First-principles data

When AgCuHgGeTe4 [No. 82] is calculated with r2SCAN+rVV10, the computed band gap with SOC is 0.00 eV.